{"formula": "wurtzite gallium monoarsenide", "xc": "DFT-PBEsol", "minimum optical phonon frequency ω_min at the Γ point (imaginary modes negative) [1/cm]": 52.95}
{"formula": "hexagonal AlN (aluminium nitride)", "sg": "P6_3/mmc", "case": "+1.5% [11-20] uniaxial strain, lateral dimensions fixed", "xc": "DFT-PBE", "minimum optical phonon frequency ω_min at the Γ point (imaginary modes negative) [1/cm]": 153.8}
{"formula": "tetragonal Th2Zn", "sg": "I4/mcm", "xc": "DFT-r2SCAN", "minimum optical phonon frequency ω_min at the Γ point (imaginary modes negative) [1/cm]": 48.23}
{"formula": "tetragonal PbZrO3 (lead zirconium oxide)", "sg": "P4mm", "case": "+1.5% biaxial strain parallel to (001), zero out-of-plane strain", "xc": "MACE-MPA-0 (machine-learned potential)", "minimum optical phonon frequency ω_min at the Γ point (imaginary modes negative) [1/cm]": -65.64}
{"formula": "orthorhombic Al2AsSb", "sg": "Pmm2", "xc": "SevenNet-0+D3(BJ) (machine-learned potential)", "minimum optical phonon frequency ω_min at the Γ point (imaginary modes negative) [1/cm]": 41.63}
{"formula": "rhombohedral AlCGaO", "sg": "R3m", "case": "10 GPa", "xc": "DFT-r2SCAN", "minimum optical phonon frequency ω_min at the Γ point (imaginary modes negative) [1/cm]": 154.1}
{"formula": "BaAl2ZrO6", "sg": "I-42m", "xc": "MACE-MPA-0+D3(BJ) (machine-learned potential)", "minimum optical phonon frequency ω_min at the Γ point (imaginary modes negative) [1/cm]": -240.4}
{"formula": "hexagonal SnTe4W", "sg": "P-6m2", "xc": "DFT (LDA)", "minimum optical phonon frequency ω_min at the Γ point (imaginary modes negative) [1/cm]": 14.72}
{"formula": "anatase TiO2", "sg": "I41/amd", "case": "at 12 GPa", "xc": "DFT-PBE", "minimum optical phonon frequency ω_min at the Γ point (imaginary modes negative) [1/cm]": 149.0, "orientationally averaged electronic relative permittivity ε_r,∞": 6.681, "directionally averaged long-wavelength refractive index": 2.585, "birefringence Δn (n_e − n_o)": -0.135, "measured": "TiO2 (anatase, I41/amd) at ambient pressure: electronic permittivity 6.25 (at 600 nm), refractive index 2.554 (at 589 nm), size of the birefringence 0.073 (at 589 nm)"}
{"formula": "trigonal Al2NP", "sg": "P3m1", "case": "-1.2% [1-100] uniaxial strain", "xc": "PW91", "remark": "doubtful: the k-mesh, or the interpolation on it, may be too coarse", "minimum optical phonon frequency ω_min at the Γ point (imaginary modes negative) [1/cm]": 146.7}
{"formula": "orthorhombic As3In2PSb2", "sg": "Pmm2", "xc": "SevenNet-l3i5 (machine-learned potential)", "minimum optical phonon frequency ω_min at the Γ point (imaginary modes negative) [1/cm]": -161.1}
{"formula": "In2GaAs3", "sg": "P3m1", "case": "+4.5% biaxial strain in the (0001) plane", "xc": "PET-OMat-S+D3(BJ) (machine-learned potential)", "minimum optical phonon frequency ω_min at the Γ point (imaginary modes negative) [1/cm]": 38.08}
{"formula": "rhombohedral AlGaInO6Sc", "sg": "R3", "case": "-1.5% [0001] uniaxial strain", "xc": "SevenNet-0+D3(BJ) (machine-learned potential)", "minimum optical phonon frequency ω_min at the Γ point (imaginary modes negative) [1/cm]": 147.8}
{"formula": "rhombohedral MgSiO3 (magnesium metasilicate)", "sg": "R3c", "xc": "DFT-PBEsol", "minimum optical phonon frequency ω_min at the Γ point (imaginary modes negative) [1/cm]": 268.4}
{"formula": "3C-carborundum", "case": "+2.4% [001] uniaxial strain", "xc": "GFN1-xTB (tight binding)", "minimum optical phonon frequency ω_min at the Γ point (imaginary modes negative) [1/cm]": 674.4}
{"formula": "monoclinic Hg2Te3Zn", "sg": "C2", "case": "-1% (100) biaxial strain", "xc": "DFT-PBEsol", "minimum optical phonon frequency ω_min at the Γ point (imaginary modes negative) [1/cm]": 28.62}
{"formula": "cubic InN (indium mononitride)", "sg": "F-43m", "case": "-4.5% biaxial strain parallel to (001), zero out-of-plane strain", "xc": "DFT (LDA)", "minimum optical phonon frequency ω_min at the Γ point (imaginary modes negative) [1/cm]": 529.7}
{"formula": "α-germanium(II) telluride", "sg": "R3m", "case": "+0.75% (0001) biaxial strain", "xc": "DFT-PBEsol", "minimum optical phonon frequency ω_min at the Γ point (imaginary modes negative) [1/cm]": 67.19}
{"formula": "Bi2SnTe4", "case": "2D sheet", "xc": "PET-MAD-S 1.6 (machine-learned potential)", "minimum optical phonon frequency ω_min at the Γ point (imaginary modes negative) [1/cm]": 25.64}
{"formula": "rhombohedral AgAsFN", "sg": "R3m", "xc": "PBE+D3(BJ)", "minimum optical phonon frequency ω_min at the Γ point (imaginary modes negative) [1/cm]": 12.43, "orientationally averaged electronic relative permittivity ε_r,∞": 9.785, "directionally averaged long-wavelength refractive index": 3.128}
{"formula": "rhombohedral SeTeZn2", "sg": "R3m", "case": "+2% [0001] uniaxial strain", "xc": "DFT-r2SCAN", "minimum optical phonon frequency ω_min at the Γ point (imaginary modes negative) [1/cm]": 50.56}
{"formula": "rhombohedral La2O6SnTi", "sg": "R-3", "xc": "SevenNet-l3i5 (machine-learned potential)", "minimum optical phonon frequency ω_min at the Γ point (imaginary modes negative) [1/cm]": -94.87}
{"formula": "tetragonal N3W2Zr", "sg": "I4/mmm", "xc": "SevenNet-0 (machine-learned potential)", "minimum optical phonon frequency ω_min at the Γ point (imaginary modes negative) [1/cm]": -122.5}
{"formula": "tetragonal MoPt", "sg": "P4/mmm", "xc": "MACE-MPA-0 (machine-learned potential)", "minimum optical phonon frequency ω_min at the Γ point (imaginary modes negative) [1/cm]": 117.2}